Computed values

formula & space group & theory & energy of formation [eV/atom] \\
\hline
Ba7Sr8Pd(O2)16 & P1 & r2SCAN0 & -1.92 \\
Cu2HgSnTe3S & Cm & r²SCAN & -0.22 \\
orthorhombic Sc2AlB2 & Cmmm & r²SCAN & -0.69 \\
rhombohedral Er2SnI2 & R-3m & r2SCAN+rVV10 & -1.26 \\